First-principles data

Q: What does PET-OMAD-S (machine-learned potential) give for wurtzite GaAs (P63mc) (-1.5% biaxial strain in the (11-20) plane, other dimensions held)?
A: The E_strain is 4.965 meV atom⁻¹ and the mean in-plane stress σ∥ (positive = tensile) is -2.432 GPa.

Q: What does GFN1-xTB (tight binding) give for Pb4SSe2Te (R3m, No. 160) (+3% biaxial strain in the (11-20) plane)?
A: The E_strain is 12.44 meV atom⁻¹ and the mean in-plane stress σ∥ (positive = tensile) is 2.131 GPa.

Q: What does r2SCAN+rVV10 give for Sn2Si3Ge5 (R3m, No. 160) (+0.75% shear strain between [0001] and [1-100])?
A: The E_strain is 0.180 meV atom⁻¹ and the stress in shear is 0.323 GPa.

Q: What does DFT (PBEsol) give for B2AsN (P-4m2, No. 115) (+0.5% biaxial strain in the (001) plane)?
A: The E_strain is 0.506 meV atom⁻¹ and the mean in-plane stress σ∥ (positive = tensile) is 2.179 GPa.

Task: estimate the PET-OMat-S (machine-learned potential) result for Ir6Zn3ZrAl2 (Immm) (+1.5% biaxial strain in the (100) plane, other dimensions held).
Answer: E_strain 9.432 meV atom⁻¹ and mean in-plane stress σ∥ (positive = tensile) 6.651 GPa

Q: What does r2SCAN meta-GGA give for Cd3ZnSe3Te (Pm, No. 6) (-2.4% biaxial strain in the (010) plane, other dimensions held)?
A: The E_strain is 12.41 meV atom⁻¹ and the mean in-plane stress σ∥ (positive = tensile) is -3.022 GPa.

Q: What does rigid-ion Morse (force field) give for MgZnO2 (P-6m2, No. 187) (+1% biaxial strain in the (10-10) plane)?
A: The E_strain is 1.014 meV atom⁻¹ and the mean in-plane stress σ∥ (positive = tensile) is 1.454 GPa.

Q: What does DFT (PBEsol) give for 15R-ZnS (-1.5% uniaxial strain along [1-100])?
A: The E_strain is 1.273 meV atom⁻¹ and the σ_uniaxial (tensile > 0) is -1.403 GPa.

Task: estimate the vdW-DF-C09 result for PbCO2Cl (C2/m, No. 12) (+2% biaxial strain in the (010) plane, other dimensions held).
Answer: E_strain 4.779 meV atom⁻¹ and mean in-plane stress σ∥ (positive = tensile) 2.184 GPa

Q: What does r2SCAN meta-GGA give for Ca4As2BrI (R-3m, No. 166) (+1.5% shear strain between [11-20] and [1-100])?
A: The E_strain is 0.539 meV atom⁻¹ and the stress in shear is 0.388 GPa.

Q: What does r2SCAN+D3(BJ) give for Lu2PbI2 (R-3m) (-2.25% biaxial strain in the (0001) plane, other dimensions held)?
A: The E_strain is 9.730 meV atom⁻¹ and the mean in-plane stress σ∥ (positive = tensile) is -2.045 GPa.

Q: What does DFT (PBEsol) give for InGaZnO4 (R3m) (+0.5% biaxial strain in the (10-10) plane)?
A: The E_strain is 0.268 meV atom⁻¹ and the mean in-plane stress σ∥ (positive = tensile) is 1.182 GPa.

Task: estimate the r2SCAN meta-GGA result for AlB2N3 (I-4m2, No. 119) (+1% biaxial strain in the (001) plane).
Answer: E_strain 2.611 meV atom⁻¹ and mean in-plane stress σ∥ (positive = tensile) 6.129 GPa

Task: estimate the DFT (PBEsol) result for pseudowollastonite-type SrSiO3 (+1.6% biaxial strain in the (100) plane).
Answer: E_strain 3.538 meV atom⁻¹ and mean in-plane stress σ∥ (positive = tensile) 2.347 GPa

Q: What does r2SCAN meta-GGA give for MgCdSe2 (R3m, No. 160) (-3.6% uniaxial strain along [0001])?
A: The E_strain is 6.980 meV atom⁻¹ and the σ_uniaxial (tensile > 0) is -2.129 GPa.

Q: What does PET-MAD-S 1.6 (machine-learned potential) give for SnGe12Si3 (P3m1, No. 156) (+3% biaxial strain in the (0001) plane)?
A: The E_strain is 17.88 meV atom⁻¹ and the mean in-plane stress σ∥ (positive = tensile) is 3.955 GPa.